Calculated properties

When Ge3Se2Br2 in Cm is calculated with r2SCAN+rVV10, the net magnetization is 0.00 μB/atom. When LiGdCoH6 in F-43m is calculated with r²SCAN, the net magnetization is 0.00 μB/atom. When AlSnF5 in P21, no. 4 is calculated with r²SCAN, the net magnetization is 0.00 μB/atom. We ran r²SCAN on HfWN in P4/nmm and found that its net magnetization is 0.00 μB/atom. We ran r2SCAN+rVV10 on AgAuCl4 in I4/mcm, no. 140 and found that its net magnetization is 0.00 μB/atom. When Li2PdGe in F-43m, no. 216 is calculated with GGA-PBEsol, the net magnetization is 0.00 μB/atom. We ran r²SCAN on Rb2SrCd2O4 in C2/m, no. 12 and found that its net magnetization is 0.00 μB/atom. When Zn2Sn5P4Cl4 in P2/m, no. 10 is calculated with r²SCAN, the net magnetization is 0.00 μB/atom. We ran r²SCAN on PaP2S6 in R-3 (remark: the magnetic order is undecided) and found that its net magnetization is 0.11 μB/atom. We ran GGA-PBEsol on AgSc3S4 in Pm-3m, no. 221 and found that its net magnetization is 0.00 μB/atom. When PrPd6Si4 in P-6m2, no. 187 is calculated with r²SCAN (remark: 4f moments left out), the net magnetization is 0.00 μB/atom. We ran r²SCAN on CaTiN2 in I-42d and found that its net magnetization is 0.00 μB/atom. When Rh2Ir7C in P-6m2, no. 187 is calculated with r²SCAN, the net magnetization is 0.00 μB/atom. We ran r2SCAN+rVV10 on TlLaCd2Se4 in P-3m1, no. 164 and found that its net magnetization is 0.00 μB/atom. We ran r²SCAN on CaZn in Pm-3m and found that its net magnetization is 0.00 μB/atom. We ran r²SCAN on ordered Ga0.5Al0.5N in P3m1, no. 156 and found that its net magnetization is 0.00 μB/atom. When BPN2 in Pmn21 is calculated with HSE, the net magnetization is 0.00 μB/atom. When NaSrBrCl2 in P63mc, no. 186 is calculated with r²SCAN, the net magnetization is 0.00 μB/atom. When Mg6Al6As8S15 in P2/m, no. 10 is calculated with r2SCAN+rVV10, the net magnetization is 0.00 μB/atom. We ran r²SCAN on RbNH2SO3 in Pbca, no. 61 and found that its net magnetization is 0.00 μB/atom. When YInS2 in R-3m is calculated with r²SCAN, the net magnetization is 0.00 μB/atom. We ran r²SCAN on TlBiS2 in R3m, no. 160 and found that its net magnetization is 0.00 μB/atom. When NaNbMoO6 in P1, no. 1 is calculated with r²SCAN, the net magnetization is 0.00 μB/atom. We ran r2SCAN+rVV10 on CsLi2Cl3 in I4/mmm, no. 139 and found that its net magnetization is 0.00 μB/atom.